Simulation summary

crystal & space group & system & method & remark & result \\
\hline
zincite (ZnO) & - & N at the O position paired with a Zn interstitial (N$_\text{O}$–Zn$_\text{i}$), charge +2, spin 1/2, about C1 symmetry, nucleus: Zn with 3 O at 1.85 to 2.20 Å, 1 N at 1.97 Å and 2 Zn at 2.48 to 2.67 Å, 1.97 Å from the atom with the most spin & DD-PBE0 on HSE06 geometries & the sign means little, as η is near 1 & quadrupole coupling eQVzz/h of ⁶⁷Zn 38.2 MHz \\
monoclinic InGaZnO$_4$ & P2/m, No. 10 & S at the O position (S$_\text{O}$), Ga and Zn ordered in rows, charge +1, spin 1/2, on the O site with 2 Ga and 2 Zn at a mean 2.03 Å, about Cs symmetry, nucleus: Zn with 4 O at 1.91 to 2.02 Å and 1 S at 2.46 Å, 2.46 Å from the atom with the most spin & DD-PBE0 on HSE06 geometries & this charge is never the stable one & quadrupole coupling eQVzz/h of ⁶⁷Zn -7.50 MHz; net spin on the atom (in its Voronoi cell) 0.041 electrons \\